Compound	Method	Remark	Result
GeSe (001) grown on Sr4As2O (001)	r²SCAN+rVV10	-	separation work 0.83 J/m2; minimum atom–atom distance between film and substrate 2.38 Å; dipole potential step across the interface 0.82 eV
Y2C (10-14) grown on K2MgH4 (001)	r²SCAN+rVV10	this method failed a lab check: work of separation	separation work 0.26 J/m2